Computed values

| Formula | Space group | System | Theory | Remark | Result |
|---|---|---|---|---|---|
| monoclinic Ga$_{2}$O$_{3}$ | - | pair made of a Zn-for-Ga substitution and a Zr-for-Ga substitution, charge state 0, at the Ga site coordinated by 6 O at 1.94–2.07 Å | r²SCAN | such values missed their lab check | initial-state O 1s binding-energy shift from the perfect crystal (one atom 3.3 Å from the defect's centre) -0.48 eV; initial-state O 1s binding-energy shift from the perfect crystal (one atom 3.4 Å from the defect's centre, the lower in value of 2 sorts there) -0.36 eV; initial-state O 1s binding-energy shift from the perfect crystal (one atom 3.4 Å from the defect's centre, the higher in value of 2 sorts there) 0.26 eV; initial-state O 1s binding-energy shift from the perfect crystal (one atom 3.5 Å from the defect's centre) 0.02 eV; initial-state O 1s binding-energy shift from the perfect crystal (one atom 3.7 Å from the defect's centre) 0.22 eV |
| monoclinic HfO2 | P21/c | N on O's site next to interstitial Cu, charge 0, on the O site with 4 Hf at 2.14 to 2.25 Å | r²SCAN | such values missed their lab check | initial-state O 1s binding-energy shift from the perfect crystal (one atom 2.4 Å from the defect's centre, the lower in value of 2 sorts there) 0.07 eV; initial-state O 1s binding-energy shift from the perfect crystal (one atom 2.4 Å from the defect's centre, the higher in value of 2 sorts there) 0.52 eV; initial-state O 1s binding-energy shift from the perfect crystal (one atom 2.6 Å from the defect's centre, the lower in value of 2 sorts there) -0.18 eV; initial-state O 1s binding-energy shift from the perfect crystal (one atom 2.6 Å from the defect's centre, the higher in value of 2 sorts there) 0.01 eV; initial-state O 1s binding-energy shift from the perfect crystal (one atom 2.8 Å from the defect's centre) 0.77 eV; initial-state O 1s binding-energy shift from the perfect crystal (one atom 2.9 Å from the defect's centre) 0.07 eV |
| HfZrO$_{4}$ | Pc | pair made of a La-for-Hf substitution and an O monovacancy, polar orthorhombic phase, alternating Hf/Zr (001) layers, charge state +1, O site coordinated by 2 Hf (2.04–2.13 Å) and 1 Zr (2.17 Å) | r²SCAN | such values missed their lab check | initial-state O 1s binding-energy shift from the perfect crystal (one atom 3.7 Å from the defect's centre) 0.20 eV; initial-state O 1s binding-energy shift from the perfect crystal (one atom 4.8 Å from the defect's centre, the lower in value of 2 sorts there) 0.34 eV; initial-state O 1s binding-energy shift from the perfect crystal (mean over 2 atoms 4.8 Å from the defect's centre, the higher in value of 2 sorts there) 0.42 eV |
| HfSiO$_{4}$ | I4$_{1}$/amd | pair made of a P-for-Si substitution and a Si-on-Hf antisite defect, defect charge of -1 | r²SCAN | such values missed their lab check | initial-state O 1s binding-energy shift from the perfect crystal (one atom 2.9 Å from the defect's centre) 0.59 eV; initial-state O 1s binding-energy shift from the perfect crystal (one atom 3.0 Å from the defect's centre) -1.45 eV; initial-state O 1s binding-energy shift from the perfect crystal (one atom 3.1 Å from the defect's centre) 0.31 eV; initial-state O 1s binding-energy shift from the perfect crystal (one atom 3.7 Å from the defect's centre) 0.04 eV; initial-state O 1s binding-energy shift from the perfect crystal (one atom 3.8 Å from the defect's centre) -0.15 eV |
| cubic Sc$_{2}$O$_{3}$ | - | pair made of a N-for-O substitution and a Zr-for-Sc substitution, charge state 0, at the Sc site coordinated by 6 O at 2.08–2.16 Å | r²SCAN | such values missed their lab check | initial-state O 1s binding-energy shift from the perfect crystal (one atom 3.4 Å from the defect's centre) -0.08 eV; initial-state O 1s binding-energy shift from the perfect crystal (one atom 3.5 Å from the defect's centre) -0.04 eV; initial-state O 1s binding-energy shift from the perfect crystal (one atom 4.2 Å from the defect's centre) -0.06 eV |
| monoclinic ZrO$_{2}$ | - | pair made of a Hf-for-Zr substitution and a H interstitial defect, defect charge of -1 | r²SCAN | such values missed their lab check | initial-state O 1s binding-energy shift from the perfect crystal (one atom 0.6 Å from the defect's centre) -0.47 eV; initial-state O 1s binding-energy shift from the perfect crystal (one atom 2.2 Å from the defect's centre) -0.09 eV; initial-state O 1s binding-energy shift from the perfect crystal (one atom 2.3 Å from the defect's centre) -0.29 eV; initial-state O 1s binding-energy shift from the perfect crystal (one atom 2.4 Å from the defect's centre) -0.30 eV; initial-state O 1s binding-energy shift from the perfect crystal (one atom 2.9 Å from the defect's centre) -0.21 eV; initial-state O 1s binding-energy shift from the perfect crystal (one atom 3.0 Å from the defect's centre) -0.08 eV |
| alpha-Al2O3 | R-3c | C on Al's site next to Ca on Al's site, charge 0 | r²SCAN | such values missed their lab check | initial-state O 1s binding-energy shift from the perfect crystal (one atom 3.7 Å from the defect's centre) -1.06 eV |
| rhombohedral LaAlO3 | R-3c | Ca on La's site next to N on O's site, charge +2 | r²SCAN | such values missed their lab check | initial-state O 1s binding-energy shift from the perfect crystal (mean over 2 atoms 3.6 Å from the defect's centre, the higher in value of 2 sorts there) 0.45 eV; initial-state O 1s binding-energy shift from the perfect crystal (one atom 4.0 Å from the defect's centre) 0.60 eV; initial-state O 1s binding-energy shift from the perfect crystal (one atom 4.1 Å from the defect's centre) 0.19 eV; initial-state O 1s binding-energy shift from the perfect crystal (one atom 4.5 Å from the defect's centre) 0.44 eV |